Formula; System; Method; Ti-O Wiberg bond order (bond to the leaving group); Intrinsic atomic orbital charge on the central Ti [e]; Intrinsic atomic orbital charge on the leaving O [e]
TS3 (Ti(OH)3-OTi(OH)3 + H3PO4, Ti–O cleavage path, TiO2 cluster model, aq.); "no further explicit waters, etchant at 1 mol/L, a path on which the metal first binds the new group; at this point: Ti-O breaks"; ωB97M-V/SMD//B3LYP-D4; 0.06; 1.52; -0.71